Q: What does r2SCAN give for O-deficient site (V_O) with added H close to the a-SiO2/a-InGaZnO4 interface (within non-crystalline SiO2, 5.6 Å from interface no. 2) (remark: one site in one model; one charge is only metastable; the same calculation in HSE06 missed its lab check)?
A: The +1/0 CTL referenced to the VBM of amorphous InGaZnO4 is 2.84 eV.

Q: What does r2SCAN give for a Zn atom (with a share of the trapped electrons; neighbours O at 1.98, 2.06 and 2.13 Å; nearest metal Ga at 2.44 Å; 1.72 Å from the defect) at an O vacancy holding one H (charge -1; as H on metal; the missing O was bonded to 2 Ga and 2 Zn; nearest metals Ga at 1.6 Å, Zn at 1.7 Å, Zn at 2.0 Å, Ga at 2.5 Å and Zn at 3.4 Å) in InGaZnO4 quenched into the amorphous state at 3 K ps⁻¹ (remark: such values missed their lab check; a learned potential made the glass; it may ionize in a larger cell; metals trap two of the electrons, and in HSE06 such forms are almost never as stable as charge +1)?
A: The C_Q (e²qQ/h) of ⁶⁷Zn is 19.9 MHz and the EFG asymmetry parameter η is 0.09.

Task: estimate the r2SCAN+rVV10 on r2SCAN geometries result for an extra Ir atom in amorphous TiO2 (charge +3, mean over cells) (remark: not checked against measurements; a learned potential made the glass).
Answer: migration barrier over 10 Å from the lowest-energy site 3.29 eV

Q: What does r2SCAN+rVV10 give for the band of the in-plane vibration of H bonded to three Mo (mixed with the up-and-down vibration of H bonded to three Mo; 2 modes per cell) at the reacting site before the step Me* + H* → CH4 (earlier: CH4 dissociates at a bond to H) on uncovered (110) face of molybdenum (cell area 1.1 nm²) (remark: such values missed their lab check in r2SCAN+rVV10)?
A: The ω_harm (lowest mode of the band) is 839 cm-1 and the highest harmonic normal-mode frequency within the band is 871 cm-1.

Q: What does r2SCAN+rVV10 give for a shorted capacitor of polar (Pca21) ZrO2 (111) between Ru(0001) electrodes (6 cation planes thick, hcp Ru strained to fit the film, abrupt single-domain model, polarization counted from cubic fluorite, polarized from bottom to top, with one O vacancy just above cation plane 1 from the bottom (by its place in the cubic fluorite), on a site that is fourfold in the bulk, one per 46 Å², neutral cell, planes counted from the interface that the polarization points away from) (remark: not checked against measurements)?
A: The out-of-plane polar cation–anion displacement in cation layer 1 is -0.14 angstrom, the out-of-plane polar cation–anion displacement in cation layer 2 is 0.20 angstrom, the out-of-plane polar cation–anion displacement in cation layer 3 is 0.18 angstrom, the out-of-plane polar cation–anion displacement in cation layer 4 is 0.19 angstrom, the out-of-plane polar cation–anion displacement in cation layer 5 is 0.19 angstrom and the out-of-plane polar cation–anion displacement in cation layer 6 is 0.24 angstrom.

Task: estimate the rev-vdW-DF2 result for Pt(CH3)2(CO)2* → Pt(CH3)(CO)2* + CH3* on Pt(111) (remark: this method puts whole depositions too far uphill; a ligand is bound by another atom than usual).
Answer: reaction energy E_rxn, non-interacting separate adsorbates -0.27 eV

Q: What does RPBE//r2SCAN+rVV10 give for the removal of one surface atom as GaF3(g) on F-covered GaAs(110) at a coverage of 8.9 F atoms/nm², starting from the clean surface (1.35 nm² surface cell) (remark: not checked against measurements; a rebuilt layer, which a real surface needn't reach; an upper bound)?
A: The lowest-energy removal cost among the sites examined, any ligands taken off the surface is 1.10 eV.

Task: estimate the transition-state theory on HSE06-D3(BJ)//r2SCAN+rVV10 result for the reaction Ge2H5* → GeH2* + GeH3* (decomposition of an adsorbed fragment; the group's GeH3 moves to a surface Si atom that is bonded to its site, and its Ge atom bonds to a surface Si atom that is bonded to its site) at neighbouring atoms of two dimers in one row (Si-Ge2H5 and Si-H) on otherwise clean Si(001)-2×1 (2.36 nm² cell) (remark: r2SCAN+rVV10 missed its lab check on barriers; a state with two lone dangling bonds may have a lower, spin-polarized form; other bonds change too; the reference surface relaxed to a lower form).
Answer: log k (base 10, s⁻¹), 400 °C 7.5, log k (base 10, s⁻¹), 600 °C 8.8, log k (base 10, s⁻¹), 800 °C 9.6 and log k (base 10, s⁻¹), 1000 °C 10.1

Task: estimate the DD-RSH-CAM result for a Bi substitutional on W (Bi_W) in tungstic oxide in P21/c.
Answer: distance between Bi and its nearest neighbor O in the +3 charge state 1.94 angstrom, off-center distance of the Bi dopant, charge state +3 0.48 angstrom, distance between Bi and its nearest neighbor O in the 0 charge state 1.97 angstrom, off-center distance of the Bi dopant, charge state 0 0.25 angstrom, distance between Bi and its nearest neighbor O in the -1 charge state 1.96 angstrom and off-center distance of the Bi dopant, charge state -1 0.08 angstrom

Task: estimate the HSE06 on r2SCAN geometries result for K interstitial in a-CaMgSi2O6 (0 charge state, average over supercells) (remark: not checked against measurements; a learned potential made the glass; charge or spin leaves the guest in some cells; an electronic state is unsure; a lower path may be missing).
Answer: migration barrier over 10 Å from the lowest-energy site 2.06 eV

Q: What does TASK on r2SCAN geometries give for C-doped AlP (F-43m, 6.25% of P sites substituted, 1.5×10²¹ cm⁻³) (periodically doped with neutral impurities, r2SCAN cell parameters from before doping, excluding SOC) (remark: not checked against measurements)?
A: The E_V − E_F is 0.200 eV and the Fermi level position below the conduction band minimum is 2.665 eV.

Q: What does rev-vdW-DF2 give for the reaction SiH3N(CH3)2* → N(CH3)2* + SiH3* on Co/Si-terminated CoSi(100) precovered with 3.4 N(CH3)2 per nm² (1.17 nm² cell) (remark: this method missed its lab check on clean surfaces' barriers; the layer rearranges into a higher form than its reference, and a lower one may exist; it may split as it lands; the barrier may be too high, as the path starts above the reactants' lowest state)?
A: The forward activation barrier from the adsorbed reactant is 1.45 eV.

Task: estimate the HSE06 on r2SCAN+rVV10 geometries result for a bilayer of GaSe-type Ga2SSe (S-Ga-Ga-Se from the bottom) in AbbA BaaB stacking (stacking listed bottom to top, anions in uppercase) (remark: not checked against measurements).
Answer: valence band maximum with respect to the top-side vacuum level, at 0.17 of the Γ→K distance -6.029 eV, VBM weight on layer 1 from the bottom 64 %, VBM weight on layer 2 from the bottom 36 %, E_CBM(M) − E_vac (top side) -3.430 eV, layer-projected weight of the conduction band minimum (CBM) on layer 1 from the bottom 16 % and layer-projected weight of the conduction band minimum (CBM) on layer 2 from the bottom 84 %

Q: What does binary-encounter-Bethe (BEB) theory on G0W0 levels//ωB97X-D3(BJ) give for gaseous SnMe2I (name: iododimethyltin) (remark: not checked against measurements)?
A: The σ_ion (total, electron impact, 50 eV) is 16.7 Å², the σ_ion (total, electron impact, 70 eV) is 16.6 Å², the σ_ion (total, electron impact, 100 eV) is 15.3 Å², the σ_ion (total, electron impact, 200 eV) is 11.3 Å², the σ_ion (total, electron impact, 500 eV) is 6.26 Å² and the σ_ion (total, electron impact, 1000 eV) is 3.70 Å².

Q: What does LDA give for ZrO2:(Y,V) in the polar Pca2₁ phase, on 6.25% and 6.25% of cation sites respectively (unstressed, a single quasi-random Zr28Y2V2O64 supercell, uniform P reversal in which polar and spacer layers trade places) (remark: not checked against measurements)?
A: The ferroelectric switching barrier is 15.2 meV per formula unit, the energy difference between the reversed and initial states at fixed dopant positions is 1.6 meV per formula unit and the P_s along c (ΔP/2) is 48.8 μC/cm2.

Task: estimate the rev-vdW-DF2 result for the band of the antisymmetric Si-O stretch of O bonded to Ru and two Si (one mode per cell) at the reacting site after the step O-Ru(C5H5)* + H2O → O-Ru(OH)* + CpH (earlier: RuCp2 binds at O-H and loses Cp as CpH) on SiO2(101) (α-cristobalite, 4.9 single silanols/nm²) (cell area 1.6 nm²) (remark: such values missed their lab check in r2SCAN+rVV10; the product may have lower forms).
Answer: band position (harmonic approximation) 982 cm-1